Within DFT (r2SCAN), orthorhombic NbSnSb (#70) is found to have an ωp of 2.68 eV, a root-mean-square Fermi velocity of 3.97 ×10⁵ m/s, a product of resistivity and mean free path of 29.1 ×10⁻¹⁶ Ω m², a lowest free-carrier plasma energy of 2.30 eV, an ωp,max of 2.93 eV and a ρλ along the most favorable axis of 25.1 ×10⁻¹⁶ Ω m². UNiAs2 (P4/nmm) was studied in DFT (r2SCAN), where its ωp equals 2.51 eV, its root-mean-square Fermi velocity equals 2.88 ×10⁵ m/s, its product of resistivity and mean free path equals 26.1 ×10⁻¹⁶ Ω m², its lowest free-carrier plasma energy equals 1.44 eV, its ωp,max equals 2.90 eV and its ρλ along the most favorable axis equals 20.5 ×10⁻¹⁶ Ω m². Within DFT (r2SCAN), Zr2Ni7 (C2/m) is found to have an ωp of 3.23 eV, a root-mean-square Fermi velocity of 2.58 ×10⁵ m/s, a product of resistivity and mean free path of 13.3 ×10⁻¹⁶ Ω m², a lowest free-carrier plasma energy of 3.08 eV, an ωp,max of 3.45 eV and a ρλ along the most favorable axis of 11.9 ×10⁻¹⁶ Ω m². tetragonal ordered CaGa1.5Al2.5 (#115) was studied in DFT (r2SCAN), where its ωp equals 4.59 eV, its root-mean-square Fermi velocity equals 8.10 ×10⁵ m/s, its product of resistivity and mean free path equals 20.6 ×10⁻¹⁶ Ω m², its lowest free-carrier plasma energy equals 2.59 eV, its ωp,max equals 5.31 eV and its ρλ along the most favorable axis equals 15.9 ×10⁻¹⁶ Ω m². tetragonal MnCuAs (P4/nmm) was studied in DFT (r2SCAN), where its ωp equals 2.13 eV, its root-mean-square Fermi velocity equals 4.58 ×10⁵ m/s, its product of resistivity and mean free path equals 51.4 ×10⁻¹⁶ Ω m², its lowest free-carrier plasma energy equals 0.89 eV, its ωp,max equals 2.54 eV and its ρλ along the most favorable axis equals 36.7 ×10⁻¹⁶ Ω m². Within DFT (r2SCAN), tetragonal Pt4CuZn (#123) is found to have an ωp of 6.75 eV, a root-mean-square Fermi velocity of 6.49 ×10⁵ m/s, a product of resistivity and mean free path of 7.69 ×10⁻¹⁶ Ω m², a lowest free-carrier plasma energy of 4.94 eV, an ωp,max of 7.49 eV and a ρλ along the most favorable axis of 6.30 ×10⁻¹⁶ Ω m². Within DFT (r2SCAN), orthorhombic CaRh2In5 (#71) is found to have an ωp of 4.25 eV, a root-mean-square Fermi velocity of 6.29 ×10⁵ m/s, a product of resistivity and mean free path of 17.8 ×10⁻¹⁶ Ω m², a lowest free-carrier plasma energy of 3.64 eV, an ωp,max of 4.99 eV and a ρλ along the most favorable axis of 13.3 ×10⁻¹⁶ Ω m². cubic CuZnCr4Se8 (#216) was studied in DFT (r2SCAN), where its ωp equals 1.69 eV, its root-mean-square Fermi velocity equals 2.51 ×10⁵ m/s, its product of resistivity and mean free path equals 45.1 ×10⁻¹⁶ Ω m² and its transport spin polarization equals 55 %. CaCoIn5 (P4/mmm) was studied in DFT (r2SCAN), where its ωp equals 3.29 eV, its root-mean-square Fermi velocity equals 5.35 ×10⁵ m/s, its product of resistivity and mean free path equals 26.2 ×10⁻¹⁶ Ω m², its lowest free-carrier plasma energy equals 3.22 eV, its ωp,max equals 3.33 eV and its ρλ along the most favorable axis equals 25.9 ×10⁻¹⁶ Ω m². monoclinic Ca8Pd2Sb (#12) was studied in DFT (r2SCAN), where its ωp equals 2.22 eV, its root-mean-square Fermi velocity equals 3.28 ×10⁵ m/s, its product of resistivity and mean free path equals 35.3 ×10⁻¹⁶ Ω m², its lowest free-carrier plasma energy equals 2.14 eV, its ωp,max equals 2.34 eV and its ρλ along the most favorable axis equals 32.1 ×10⁻¹⁶ Ω m². Within r2SCAN+rVV10, monoclinic Ba6Ge2I3Cl (#12) is found to have an ωp of 0.39 eV, a root-mean-square Fermi velocity of 1.52 ×10⁵ m/s, a product of resistivity and mean free path of 547 ×10⁻¹⁶ Ω m², a lowest free-carrier plasma energy of 0.07 eV, an ωp,max of 0.55 eV and a ρλ along the most favorable axis of 268 ×10⁻¹⁶ Ω m². orthorhombic Hf2ZrN (#52) was studied in DFT (r2SCAN), where its ωp equals 1.50 eV, its root-mean-square Fermi velocity equals 2.03 ×10⁵ m/s, its product of resistivity and mean free path equals 48.9 ×10⁻¹⁶ Ω m², its lowest free-carrier plasma energy equals 1.15 eV, its ωp,max equals 1.99 eV and its ρλ along the most favorable axis equals 30.8 ×10⁻¹⁶ Ω m².